Computed values

ZrWSi (P3m1, trigonal) | WC | formation energy from the elements 0.02 eV per atom